Simulation summary

BiIn₁₀Sn₄ (I4/m), (100) slab, 11.2 Å film / r2SCAN+SOC (remark: doubtful: it includes the strain energy of another functional's geometry) / specific surface energy 0.3 J m-2
CN₂Nb₃ (P6̄2m), (101̄0) slab, 8.9 Å film / PET-OMAD-S (machine-learned potential) / specific surface energy 2.7 J m-2
AlCoIr₂ (P3m1), (112̄0) slab, 6.8 Å film / LDA (remark: doubtful: it includes the strain energy of another functional's geometry) / specific surface energy 3.1 J m-2
Au₂In (I4/mcm), (101) slab, 6.8 Å film / HSE (remark: doubtful: it includes the strain energy of another functional's geometry) / specific surface energy 0.6 J m-2
AgPdSc₂ (Fm3̄m), (110) slab, 9.4 Å film / HSE (remark: doubtful: it includes the strain energy of another functional's geometry) / specific surface energy 1.2 J m-2
RhTa₅ (Cmmm), (010) slab, 13.6 Å film / r²SCAN / specific surface energy 3.0 J m-2
NiRuSi₃W (R3m), (112̄0) slab, 5.8 Å film / r2SCAN+rVV10 (remark: doubtful: it includes the strain energy of another functional's geometry) / specific surface energy 2.2 J m-2
Mg₄Zr₅ (I4/mmm), (100) slab, 14.1 Å film / PET-OMat-S (machine-learned potential) / specific surface energy 1.3 J m-2
Ni₂PdSn₄ (C2/m), (110) slab, 7.8 Å film / PET-MAD-S 1.6 (machine-learned potential) / specific surface energy 1.1 J m-2
CoPd₂Sc₄Zn (R3̄m), (101̄0) slab, 4.0 Å film / HSE (remark: doubtful: it includes the strain energy of another functional's geometry) / specific surface energy 1.5 J m-2
CoNi₄Pd (P3m1), (112̄0) slab, 3.8 Å film / r²SCAN (remark: doubtful: it includes the strain energy of another functional's geometry) / specific surface energy 2.1 J m-2
zinc metasilicate (ZnSiO₃) (Pnma), (100) slab, 9.8 Å film / HISS (remark: doubtful: it includes the strain energy of another functional's geometry) / specific surface energy 1.1 J m-2
AgFO (C2/m), (010) slab, 4.8 Å film / HSE (remark: doubtful: it includes the strain energy of another functional's geometry) / specific surface energy 0.1 J m-2
AuMgPdZn (F4̄3m), (110) slab, 11.1 Å film / r²SCAN / specific surface energy 1.1 J m-2
Ta₈Ti (I4/mmm), (100) slab, 4.9 Å film / r²SCAN / specific surface energy 2.7 J m-2
Co₂FeNi (P4mm), (110) slab, 5.2 Å film / GGA-PBEsol / specific surface energy 2.9 J m-2
Si₂Ta₂V (P4/mbm), (100) slab, 6.4 Å film / r²SCAN / specific surface energy 2.8 J m-2
PdRh₂Ru (R3̄m), (112̄0) slab, 5.4 Å film / HSE12 (remark: doubtful: it includes the strain energy of another functional's geometry) / specific surface energy 2.5 J m-2
Mo₃Nb₂ (P4/mmm), (110) slab, 9.0 Å film / HSE (remark: doubtful: it includes the strain energy of another functional's geometry) / specific surface energy 2.9 J m-2
La₄Mg₅Y (P4/mmm), (101) slab, 11.4 Å film / PET-OMat-S (machine-learned potential) / specific surface energy 0.8 J m-2
perovskite bismuth indate (Pna2₁), (100) slab, 8.9 Å film / r²SCAN / specific surface energy 0.9 J m-2
GeVY (P4/nmm), (100) slab, 5.8 Å film / r²SCAN (remark: doubtful) / specific surface energy 1.7 J m-2
CuGaSi₂Sr (I4̄m2), (100) slab, 4.3 Å film / MACE-MPA-0 (machine-learned potential) / specific surface energy 0.8 J m-2
Al₂Co₂NiPt (P4mm), (110) slab, 3.9 Å film / vdW-DF2 (remark: doubtful: it includes the strain energy of another functional's geometry) / specific surface energy 1.4 J m-2